First-principles data

Calculations on triclinic C14H10B2Cl4O4 in P-1 with DD-RSH-CAM+SOC yield a calculated direct gap E_g,dir of 5.346 eV.
With DFT (LDA), we obtain for trigonal Ta2MoS4Se2 in P3m1 (remark: doubtful: it includes the strain energy of another functional's geometry) an E_f of -1.05 eV atom⁻¹.
With hybrid DFT (HSE06), we obtain for Au5Zn4Al in P4/mmm (on the lattice of Pd5Zn4Al) a calculated energy band gap of 0.00 eV.
Calculations on trigonal Mg4Zn2Se5Te in P3m1 with DFT-PBEsol yield an orientationally averaged effective hole mass (harmonic average) of 0.457 m_0.
Calculations on rhombohedral Sn4SiC3 in R3m with DFT (r2SCAN) yield a volume per atom of 18.1 A^3/atom.
With DFT (r2SCAN), we obtain for rhombohedral Nb2TiTa2C5 in R3m (at a pressure of 2 GPa) a DOS within ~0.2 eV of E_F of 0.295 states/eV per atom.
Calculations on trigonal YSc4InN6 in P3m1 with DFT (r2SCAN) yield a Θ_D (elastic) of 723.0 K.
Calculations on orthorhombic CoRu2 in Cmcm (at the lattice parameters of CoNi2) with hybrid DFT (HSE06) yield a DOS within ~0.2 eV of E_F of 0.657 states/eV per atom.
With DFT-PBEsol, we obtain for SnCd5SeTe5 in Cm a volume per atom of 26.8 A^3/atom.
With r2SCAN+D3(BJ), we obtain for As4Te3 in R-3m an E_f of 0.05 eV atom⁻¹.
With DFT (r2SCAN), we obtain for orthorhombic LaPS in Pnma (uniaxial strain ∥ [100]: +3%) a calculated direct gap E_g,dir of 0.737 eV.
Calculations on cubic MgNbCo2 in Fm-3m with DFT (r2SCAN) yield a calculated energy band gap of 0.00 eV.
Calculations on hexagonal LiICl2 in P63/mmc with HSE12 yield an electron effective mass m* of 0.53 m_0.
Calculations on tetragonal Co3SiTe4 in I-42m with PET-OMat-S (machine-learned potential) yield a lowest ω_opt(Γ) (< 0 if imaginary) of 54.30 1/cm.
Calculations on triclinic CuFeBr2I2 in P1 (under biaxial strain of +2% in the (010) plane) with PET-OMat-S (machine-learned potential) yield an E(ε) − E(0) of 1.311 meV per atom and a direction-averaged in-plane stress σ_ip (positive for tension) of 0.275 GPa.
With DFT-PBEsol, we obtain for tetragonal CuPtPd4Au2 in I4/mmm a volume per atom of 14.8 A^3/atom.